| formula | case | method | shortest nonbonded N···H distance between adsorbate N and surface H [Å] |
|---|---|---|---|
| NEt3 adsorbed on Si(100)-(2×1), with one H on each dimer atom | adsorbed without dissociation, 0.85/nm² | r2SCAN+rVV10 | 2.56 |